Formula, Space group, Case, Method, Work function [eV]
Fe5Pt4Ni(110) surface, "Pmmm, No. 47", 4.3 Å thick film, hybrid DFT (HSE06), 4.57
Ir3CuZn4, I4/mmm, "(100) surface, 4.2 Å film", DFT (r2SCAN), 4.67
Ru3CuAl2(10-10) surface, "P-3m1, No. 164", 10.9 Å thick film, BEEF-vdW, 4.84
Cu5Si (pentacopper silicide), "P-62m, No. 189", "(10-10)-oriented surface, 11.4 Å thick film", HSE12s, 4.23